{"compound": "Fe₈TaZr₃", "space_group": "R3m, #160", "method": "r2SCAN", "Drude plasma frequency [eV]": 3.43, "square root of the mean-square Fermi velocity [×10⁵ m/s]": 3.27, "ρ0λ product [×10⁻¹⁶ Ω m²]": 14.4, "minimum plasma frequency [eV]": 3.21, "ħω_p (max) [eV]": 3.54, "product of resistivity and electron mean free path along the most favourable axis [×10⁻¹⁶ Ω m²]": 13.5}
{"compound": "Al₃AgSr₃Ge₂", "space_group": "P-62m, #189", "method": "r2SCAN", "Drude plasma frequency [eV]": 2.72, "square root of the mean-square Fermi velocity [×10⁵ m/s]": 5.80, "ρ0λ product [×10⁻¹⁶ Ω m²]": 39.9, "minimum plasma frequency [eV]": 2.60, "ħω_p (max) [eV]": 2.96, "product of resistivity and electron mean free path along the most favourable axis [×10⁻¹⁶ Ω m²]": 31.1}
{"compound": "MnCuBaS₃", "space_group": "Cmcm, #63", "method": "r2SCAN", "Drude plasma frequency [eV]": 1.60, "square root of the mean-square Fermi velocity [×10⁵ m/s]": 2.10, "ρ0λ product [×10⁻¹⁶ Ω m²]": 43.3, "minimum plasma frequency [eV]": 1.20, "ħω_p (max) [eV]": 1.79, "product of resistivity and electron mean free path along the most favourable axis [×10⁻¹⁶ Ω m²]": 34.6}
{"compound": "ZnRh₄Ca₂Ge₃", "space_group": "P-4m2, #115", "method": "r2SCAN", "Drude plasma frequency [eV]": 3.95, "square root of the mean-square Fermi velocity [×10⁵ m/s]": 5.27, "ρ0λ product [×10⁻¹⁶ Ω m²]": 17.1, "minimum plasma frequency [eV]": 3.26, "ħω_p (max) [eV]": 4.26, "product of resistivity and electron mean free path along the most favourable axis [×10⁻¹⁶ Ω m²]": 14.7}